Calculated properties

AlSiSe3 [P-31m], P on Se's site | HSE06 hybrid DFT | (+1/0) charge transition level above the VBM 0.45 eV | (+1/0) charge transition level below the CBM 2.06 eV | (0/-1) charge transition level above the VBM 0.93 eV | (0/-1) charge transition level below the CBM 1.58 eV
hexagonal WSeS [P-6m2], interstitial hydrogen (H_i) | r2SCAN+rVV10 with HSE06 band edges | (+1/0) charge transition level above the VBM 1.12 eV | (+1/0) charge transition level below the CBM 0.05 eV
monoclinic Cu2MgSiTe3S(11-1) surface [Cm], outermost layer half a plane of Mg, subsurface S, from the bulk band edges | r2SCAN+rVV10 | ionisation energy 5.49 eV
Bi3GaS6 [Cmc21], Ga vacancy, in the growth that favours it most | r2SCAN+rVV10 with HSE06 band edges (remark: further charges may be stable) | defect formation energy of the +3 charge state for EF at the valence band edge -1.91 eV | defect formation energy of the +2 charge state for EF at the valence band edge -0.57 eV | defect formation energy of the +1 charge state for EF at the valence band edge 0.09 eV | defect formation energy of the 0 charge state for EF at the valence band edge 2.22 eV | defect formation energy of the -1 charge state for EF at the valence band edge 2.37 eV | defect formation energy of the -2 charge state for EF at the valence band edge 4.09 eV
KReO4 [I41/a], (001) surface, ending in 2 O over KRe | r2SCAN meta-GGA | out-of-plane displacement of outer oxygen atoms (positive away from the slab centre) -0.06 Å
CaAl2Si2-type BaMg2As2 [P-3m1], Cr on Mg's site | r2SCAN+rVV10 with HSE06 band edges | PL FWHM (300 K, hole capture, initial charge -1) 0.28 eV
wurtzite AlN, pair made of magnesium incorporated on the aluminum sublattice and hafnium incorporated on the aluminum sublattice (MgAl–HfAl) | r2SCAN meta-GGA | pair binding energy for (Hf_Al–Mg_Al)^+1 from Hf_Al^+1 + Mg_Al^0 (positive if bound) 0.19 eV | pair binding energy for (Hf_Al–Mg_Al)^0 from Hf_Al^+1 + Mg_Al^-1 (positive if bound) 0.62 eV | pair binding energy for (Hf_Al–Mg_Al)^-1 from Hf_Al^0 + Mg_Al^-1 (positive if bound) 0.18 eV
trigonal AgScP2Se6 [P-31c], arsenic incorporated on the selenium sublattice (AsSe) | HSE06 hybrid DFT | (+1/0) charge transition level above the VBM 0.14 eV | (+1/0) charge transition level below the CBM 2.24 eV | (0/-1) charge transition level above the VBM 0.86 eV | (0/-1) charge transition level below the CBM 1.53 eV
bixbyite In2O3 [Ia-3], C on O's site next to a vacancy of O | HSE06 hybrid DFT | pair binding energy for (C_O–V_O)^0 from C_O^+2 + V_O^+1 + 3 e⁻ (positive if bound) 1.59 eV
HoCu4Ag [F-43m], (111) surface, ending in 3 Cu over Ho | r2SCAN meta-GGA | workfunction 4.70 eV
monoclinic Bi2Se3(100) surface [C2/m], outermost layer Se, subsurface Bi and Se | r2SCAN+rVV10 | calculated band gap energy at the crystal face 0.60 eV
tetragonal U2Pt2In(110) surface [P4/mbm], outermost layer U, subsurface 2 In | r2SCAN meta-GGA | workfunction 3.15 eV